DFT results

amorphous InGaZnO4 generated with a cooling rate of 3 K/ps, O atom (bonded to 2 In, 1 Ga and 1 Zn at 1.91 to 2.20 Å), quenched structure 1, no defects by HSE06 on r²SCAN geometries (remark: such values missed their lab check; a learned potential made the glass) -> ¹⁷O C_Q 3.98 MHz